compound & space group & system & theory & remark & result \\
\hline
TiNbN2 & P4/mmm, tetragonal & - & LDA & - & N(E) within ~0.2 eV of EF 0.455 states/eV per atom; average electron speed at the Fermi level 7.820 10⁵ m/s \\
CoNi3Si4 & Pm, monoclinic & using the PtNi3Si4 cell parameters & GGA-PBE & - & N(E) within ~0.2 eV of EF 0.327 states/eV per atom \\
Mg4VN4 & P-43m, cubic & (110) biaxial strain, ε∥ = +2.4%, ε⊥ = 0 & LAK & - & N(E) within ~0.2 eV of EF 0.270 states/eV per atom; spin polarisation near the Fermi level 100 %; maximum spin magnetic moment on a single atom 1.145 Bohr magnetons \\
MoGeSi & I4mm, tetragonal & -0.75% [001] uniaxial strain & GGA-PBEsol & - & N(E) within ~0.2 eV of EF 0.113 states/eV per atom; strain-induced change in total energy 1.034 meV/atom; longitudinal stress in uniaxial tension (+) or compression (−) -3.086 GPa \\
LiPdIn2 & Fm-3m, cubic & - & GGA-PBEsol & - & N(E) within ~0.2 eV of EF 0.259 states/eV per atom; average electron speed at the Fermi level 10.48 10⁵ m/s \\
AlInAs2 & P-3m1, trigonal & external pressure of 2 GPa & r²SCAN & - & N(E) within ~0.2 eV of EF 0.441 states/eV per atom \\
HfMoN & P3m1, trigonal & - & r²SCAN & - & N(E) within ~0.2 eV of EF 0.301 states/eV per atom; average electron speed at the Fermi level 5.979 10⁵ m/s \\
CuIn4 & I4/mmm & - & GGA-PBE & - & N(E) within ~0.2 eV of EF 0.403 states/eV per atom \\
RuTaCN & P63mc & on the lattice of RuMoCN & r²SCAN & - & N(E) within ~0.2 eV of EF 0.627 states/eV per atom \\
A15 Nb3Sb & - & -1.6% (001) biaxial strain & GGA-PBEsol & doubtful & N(E) within ~0.2 eV of EF 0.469 states/eV per atom \\
FeNiBr4 & C2/m, monoclinic & using the FeNiCl4 cell parameters & vdW-DF-cx & - & N(E) within ~0.2 eV of EF 0.770 states/eV per atom; spin polarisation near the Fermi level -96.37 %; maximum spin magnetic moment on a single atom 3.521 Bohr magnetons \\
Ba4BiSb & I4mm, tetragonal & -3% (001) biaxial strain & AM05 & doubtful & N(E) within ~0.2 eV of EF 0.603 states/eV per atom \\
VPbSSe3 & P3m1, trigonal & - & r²SCAN+rVV10 & - & N(E) within ~0.2 eV of EF 0.526 states/eV per atom; spin polarisation near the Fermi level 65.39 %; maximum spin magnetic moment on a single atom 1.595 Bohr magnetons \\
AgIn & C2/m, monoclinic & -2.4% (001) biaxial strain & GGA-PBEsol & - & N(E) within ~0.2 eV of EF 0.296 states/eV per atom; average electron speed at the Fermi level 12.42 10⁵ m/s; strain-induced change in total energy 9.677 meV/atom; half-trace of the in-plane stress tensor (compression negative) -3.296 GPa \\
Ta3W2Al5 & P4/mmm, tetragonal & - & GGA-PBEsol & - & N(E) within ~0.2 eV of EF 0.572 states/eV per atom \\
Fe3PtB2 & Fmm2, orthorhombic & - & GGA-PBEsol & - & N(E) within ~0.2 eV of EF 0.603 states/eV per atom; spin polarisation near the Fermi level -18.97 %; maximum spin magnetic moment on a single atom 2.102 Bohr magnetons \\
RhCuAl2 & P4/mmm, tetragonal & - & GGA-PBEsol & - & N(E) within ~0.2 eV of EF 0.298 states/eV per atom; average electron speed at the Fermi level 7.092 10⁵ m/s \\
Nd2SbO2 & I4/mmm, tetragonal & (110) biaxial strain, ε∥ = +2%, ε⊥ = 0 & GGA-PBE & doubtful & N(E) within ~0.2 eV of EF 1.877 states/eV per atom \\
RuCoAl2 & Fm-3m & - & GGA-PBE & doubtful & N(E) within ~0.2 eV of EF 0.497 states/eV per atom \\
Ag2Al3 & P-3m1, trigonal & uniaxial ε_[0001] = -4.5%, ε⊥ = 0 & GGA-PBE & - & N(E) within ~0.2 eV of EF 0.334 states/eV per atom; strain-induced change in total energy 18.97 meV/atom; longitudinal stress in uniaxial tension (+) or compression (−) -8.286 GPa \\
CdZnO2 & P4/nmm & on the lattice of GeZnO2 & GGA-PBEsol & - & N(E) within ~0.2 eV of EF 0.313 states/eV per atom \\
A15 trichromium silicide & - & - & LAK & - & N(E) within ~0.2 eV of EF 0.624 states/eV per atom \\
WRu2 & Fd-3m & - & GGA-PBE & - & N(E) within ~0.2 eV of EF 1.316 states/eV per atom \\
Ni4SiGe3 & Pm & +1% uniaxial strain along [100] & GGA-PBE & - & N(E) within ~0.2 eV of EF 0.290 states/eV per atom; strain-induced change in total energy 0.622 meV/atom; longitudinal stress in uniaxial tension (+) or compression (−) 1.450 GPa \\